Simulation summary

| Compound | Case | Functional | Remark | Result |
|---|---|---|---|---|
| amorphous multicomponent oxide with In, Ga and Zn cations in a mole ratio of 1:4:1 | Ga atom (bonded to 4 O at 1.82 to 1.86 Å) (the 3rd highest in coupling of 3 such), quenched sample no. 5, free of defects | LAK on r2SCAN geometries | such values missed their lab check; a learned potential made the glass | ⁷¹Ga C_Q 11.1 MHz |
| amorphous In-Ga mixed oxide with a molar In-to-Ga ratio of 1:2 | Ga atom (bonded to 5 O; 3.67 Å from the defect) at interstitial H (charge -1; as a hydroxyl; nearest metals Ga at 2.3 Å, In at 2.5 Å, In at 2.5 Å, In at 2.8 Å and Ga at 3.1 Å) | HSE06 on r2SCAN geometries | such values missed their lab check; a learned potential made the glass; metals trap two of the electrons, and in HSE06 such forms are almost never as stable as charge +1; includes a lasting rearrangement of the glass | ⁷¹Ga C_Q 11.0 MHz |
| amorphous-phase Ga<sub>2</sub>O<sub>3</sub> | Ga atom (bonded to 5 O; 3.34 Å from the defect) at an O vacancy holding two H (charge +2; as one H on metal and a hydroxyl; the missing O was bonded to 3 Ga; nearest metals Ga at 1.9 Å, Ga at 2.3 Å, Ga at 2.5 Å, Ga at 2.7 Å and Ga at 2.9 Å) | LAK on r2SCAN geometries | such values missed their lab check; a learned potential made the glass | ⁷¹Ga C_Q 9.7 MHz |
| amorphous In-Ga mixed oxide with a molar In-to-Ga ratio of 1:5 | Ga atom (bonded to 4 O; 3.00 Å from the defect) at interstitial H (charge -1; as a hydroxyl; nearest metals Ga at 2.6 Å, Ga at 2.6 Å, Ga at 2.7 Å, Ga at 2.8 Å and Ga at 3.0 Å) | LAK on r2SCAN geometries | such values missed their lab check; a learned potential made the glass; metals trap two of the electrons, and in HSE06 such forms are almost never as stable as charge +1; includes a lasting rearrangement of the glass | ⁷¹Ga C_Q 14.3 MHz |
| amorphous Ga-Zn mixed oxide with a molar Ga-to-Zn ratio of 1:1 | Ga atom (bonded to 4 O; 2.22 Å from the defect) at an O vacancy (charge +2; the missing O was bonded to 3 Ga; nearest metals Ga at 1.8 Å, Ga at 2.2 Å, Ga at 2.5 Å, Zn at 2.9 Å and Zn at 3.8 Å) | LAK on r2SCAN geometries | such values missed their lab check; a learned potential made the glass; includes a lasting rearrangement of the glass | ⁷¹Ga C_Q 30.8 MHz |
| amorphous multicomponent oxide with In, Ga and Zn cations in a mole ratio of 2:3:1 | Ga atom (bonded to 4 O; 3.73 Å from the defect) at an O vacancy (charge 0; the missing O was bonded to 1 In and 2 Ga; nearest metals Ga at 1.5 Å, In at 1.9 Å, Ga at 2.4 Å, Ga at 3.3 Å and Ga at 3.7 Å) | LAK on r2SCAN geometries | such values missed their lab check; a learned potential made the glass | ⁷¹Ga C_Q 16.6 MHz |
| amorphous Ga-Zn oxide (Ga:Zn = 1:2) | Ga atom (bonded to 4 O; 3.59 Å from the defect) at an O vacancy with one H 2.6 Å away (charge -1; as H on metal; the missing O was bonded to 4 Zn; the metals nearest to the vacant site are Zn at 1.5 Å, Zn at 1.6 Å, Zn at 1.8 Å, Zn at 2.1 Å and Zn at 3.5 Å) | HSE06 on r2SCAN geometries | such values missed their lab check; a learned potential made the glass; metals trap two of the electrons, and in HSE06 such forms are almost never as stable as charge +1 | ⁷¹Ga C_Q 10.9 MHz |
| amorphous Ga-Zn mixed oxide with a molar Ga-to-Zn ratio of 5:1 | Ga atom (bonded to 4 O; to 5 O without the defect; 2.08 Å from the defect) at an O vacancy (charge +2; the missing O was bonded to 2 Ga and 1 Zn; nearest metals Ga at 2.0 Å, Ga at 2.1 Å, Zn at 2.5 Å, Ga at 3.6 Å and Zn at 3.7 Å) | LAK on r2SCAN geometries | such values missed their lab check; a learned potential made the glass; the sign means little, as η is near 1 | ⁷¹Ga C_Q -14.3 MHz |
| amorphous multicomponent oxide with In, Ga and Zn cations in a mole ratio of 1:3:6 | Ga atom (bonded to 4 O at 1.80 to 1.88 Å), quenched sample no. 7, free of defects | r2SCAN with semicore states | such values missed their lab check; a learned potential made the glass | ⁷¹Ga C_Q -15.9 MHz |
| amorphous Ga-Zn oxide (Ga:Zn = 2:1) | Ga atom (with a share of the trapped electrons; neighbours O at 1.88, 1.98 and 2.03 Å; nearest metal Ga at 2.43 Å; 1.42 Å from the defect) at an O vacancy (charge 0; the missing O was bonded to 2 Ga and 1 Zn; nearest metals Ga at 1.4 Å, Ga at 1.7 Å, Zn at 2.3 Å, Ga at 3.1 Å and Ga at 3.1 Å) | LAK on r2SCAN geometries | such values missed their lab check; a learned potential made the glass | ⁷¹Ga C_Q -33.4 MHz; quadrupole asymmetry parameter η 0.60 |
| amorphous In-Ga mixed oxide with a molar In-to-Ga ratio of 1:1 | Ga atom (bonded to 4 O at 1.83 to 1.88 Å) (the 3rd highest in coupling of 3 such), quenched sample no. 8, free of defects | r2SCAN with semicore states | such values missed their lab check; a learned potential made the glass | ⁷¹Ga C_Q -19.4 MHz |
| amorphous-phase InGaZnO<sub>4</sub> | Ga atom (bonded to 4 O; to 5 O without the defect; 2.36 Å from the defect) at an O vacancy (charge +2; the missing O was bonded to 2 In and 2 Ga; nearest metals In at 2.2 Å, Ga at 2.3 Å, Ga at 2.4 Å, In at 2.7 Å and Ga at 3.3 Å) | r2SCAN | such values missed their lab check; a learned potential made the glass | ⁷¹Ga C_Q 9.4 MHz; quadrupole asymmetry parameter η 0.58 |
| amorphous multicomponent oxide with In, Ga and Zn cations in a mole ratio of 4:1:1 | Ga atom (bonded to 5 O; 3.24 Å from the defect) at an O vacancy (charge 0; the missing O was bonded to 3 In and 1 Zn; nearest metals In at 1.9 Å, In at 2.2 Å, Zn at 2.5 Å, In at 2.6 Å and Ga at 3.2 Å) | r2SCAN | such values missed their lab check; a learned potential made the glass | ⁷¹Ga C_Q -17.0 MHz; quadrupole asymmetry parameter η 0.86 |
| amorphous Ga-Zn mixed oxide with a molar Ga-to-Zn ratio of 1:5 | Ga atom (neighbours O at 1.84, 1.85 and 1.86 Å; H at 1.62 Å; nearest metal Zn at 3.02 Å; 1.62 Å from the defect) at an O vacancy holding two H (charge +2; as one H on metal and a hydroxyl; the missing O was bonded to 2 Ga and 1 Zn; nearest metals Ga at 1.7 Å, Zn at 2.0 Å, Ga at 2.9 Å, Zn at 3.0 Å and Ga at 3.3 Å) | r2SCAN | such values missed their lab check; a learned potential made the glass | ⁷¹Ga C_Q 7.9 MHz; quadrupole asymmetry parameter η 0.66 |
| amorphous multicomponent oxide with In, Ga and Zn cations in a mole ratio of 1:2:1 | Ga atom (bonded to 5 O; 2.53 Å from the defect) at interstitial H (charge +1; as a hydroxyl; nearest metals Ga at 2.4 Å, Ga at 2.5 Å, Zn at 2.9 Å, In at 3.1 Å and Ga at 3.2 Å) | HSE06 on r2SCAN geometries | such values missed their lab check; a learned potential made the glass | ⁷¹Ga C_Q -25.2 MHz |
| amorphous In-Ga oxide (In:Ga = 2:1) | Ga atom (bonded to 4 O; 3.27 Å from the defect) at an O vacancy holding one H (charge -1; as H on metal; the missing O was bonded to 3 In and 1 Ga; nearest metals In at 1.9 Å, Ga at 2.1 Å, In at 2.1 Å, In at 2.6 Å and In at 3.3 Å) | HSE06 on r2SCAN geometries | such values missed their lab check; a learned potential made the glass; the structure isn't a minimum in HSE06; it may ionize in a larger cell; metals trap two of the electrons, and in HSE06 such forms are almost never as stable as charge +1 | ⁷¹Ga C_Q 16.1 MHz |